Calculations on the gas-phase electron-impact dissociative ionization e + C2F3I → C2F3⁺ + I + 2e (parent molecule: trifluoroiodoethylene) with CCSD(T)//ωB97X-D3(BJ) (remark: a ground state's spin is unsure) yield a thermochemical threshold energy at 0 K of 12.97 eV.

With B2GP-PLYP-D3(BJ)//ωB97X-D3(BJ), we obtain for the reaction MgH2(g) + e⁻ → MgH⁻(g) + H(g) (remark: not checked against measurements) a thermochemical threshold energy at 0 K of 2.16 eV.

Calculations on the gas-phase dissociative electron attachment e⁻ + AcOEt → CH3C(O)OCH2⁻ + CH3 (parent molecule: ethyl acetate) with B2GP-PLYP-D3(BJ)//ωB97X-D3(BJ) (remark: not checked against measurements) yield a thermochemical threshold energy at 0 K of 3.25 eV.

Calculations on the gas-phase ion-pair formation e⁻ + SiF2(NEt2) → SiF2⁻ + NEt2⁺ (rearranged) + e⁻ with ωB97M-V//ωB97X-D3(BJ) (remark: not checked against measurements) yield a thermochemical threshold energy at 0 K of 6.71 eV.

Calculations on the reaction SiCl2(NH2)(g) + e⁻ → SiCl(NH2)⁺(g) + Cl⁻(g) + e⁻ with PBE0-D3(BJ)//ωB97X-D3(BJ) (remark: not checked against measurements) yield a thermochemical threshold energy at 0 K of 8.17 eV.

Calculations on the gas-phase ion-pair formation e⁻ + EtCOOH → CH3CH2CO⁺ + OH⁻ + e⁻ (parent molecule: propionic acid) with B2GP-PLYP-D3(BJ)//ωB97X-D3(BJ) (remark: not checked against measurements) yield a thermochemical threshold energy at 0 K of 9.55 eV.

With ωB97M-V//ωB97X-D3(BJ), we obtain for the gas-phase dissociative ionization e⁻ + Ru(C4H6)(CO)3 → Ru(CO)3⁺ + 1,3-C4H6 + 2 e⁻ (ligand: butadiene) (remark: not checked against measurements) a thermochemical threshold energy at 0 K of 9.93 eV.

With B2GP-PLYP-D3(BJ)//ωB97X-D3(BJ), we obtain for the gas-phase dissociative electron attachment e⁻ + HfCpMe3 → HfMe3⁻ + Cp (remark: not checked against measurements) a thermochemical threshold energy at 0 K of 4.36 eV.

Calculations on ion-pair dissociation of gaseous SCl into S⁺ and Cl⁻ by electron impact with B2GP-PLYP-D3(BJ)//ωB97X-D3(BJ) (remark: not checked against measurements) yield a thermochemical threshold energy at 0 K of 9.55 eV.

Calculations on the ReO(NH2) + O⁻ channel of DEA to gaseous ReO2(NH2) with CCSD(T)//ωB97X-D3(BJ) (remark: not checked against measurements; some of this molecule's thresholds have a large triples correction) yield a thermochemical threshold energy at 0 K of 5.90 eV.

With CCSD(T)//ωB97X-D3(BJ), we obtain for the dissociative (e,2e) reaction of gas-phase TeI yielding Te⁺ and atomic I (remark: not checked against measurements) a thermochemical threshold energy at 0 K of 10.55 eV.

With r2SCAN-D4//ωB97X-D3(BJ), we obtain for ion-pair dissociation of gaseous BeCl into Be⁺ and Cl⁻ by electron impact (remark: not checked against measurements) a thermochemical threshold energy at 0 K of 9.56 eV.

Calculations on ion-pair dissociation of gaseous HfS into Hf⁺ and S⁻ by electron impact with ωB97M-V//ωB97X-D3(BJ) (remark: not checked against measurements; includes a large, rough spin-orbit shift; spin-contaminated; an atom's spin-orbit lowering may be too small) yield a thermochemical threshold energy at 0 K of 10.20 eV.

With ωB97M-V//ωB97X-D3(BJ), we obtain for the OsO3 + O⁻ channel of DEA to gaseous OsO4 (remark: not checked against measurements; unsure, as CCSD(T) disagrees) a thermochemical threshold energy at 0 K of 2.60 eV.

With r2SCAN-D4//ωB97X-D3(BJ), we obtain for the gas-phase dissociative ionization e⁻ + ZnCl2(PMe3) → ZnCl2⁺ + PMe3 + 2 e⁻ (remark: not checked against measurements) a thermochemical threshold energy at 0 K of 12.38 eV.

Calculations on the gas-phase ion-pair formation e⁻ + RhCp → Rh⁺ + Cp⁻ + e⁻ with B2GP-PLYP-D3(BJ)//ωB97X-D3(BJ) (remark: not checked against measurements; an atom's spin-orbit lowering may be too small) yield a thermochemical threshold energy at 0 K of 8.80 eV.